Formula, Symmetry, Theory, Result, experimental value
WZ aluminium arsenide, -, HSEsol, computed Eg^dir 2.50 eV; density 3.75 g cm⁻³, "AlAs (F-43m): smallest direct gap = 3.13 eV; AlAs (zincblende, F-43m): density = 3.7 g/cm³ (298 K)"
Cs3VTe4, "Cmc2_1, No. 36", HSE06, computed Eg^dir 1.73 eV; bandgap calculated with spin–orbit coupling (SOC) 1.58 eV, -